Crystal, Symmetry, System, Method, DOS near EF (about ±0.4 eV) [states/eV per atom]
TaNbNi, Fmmm, "neutral Ta vacancy, 36-atom cell", HSE, 0.723
YPdAl5, P4/mmm, "zinc replacing palladium, 1 in 4", GGA-PBEsol, 0.329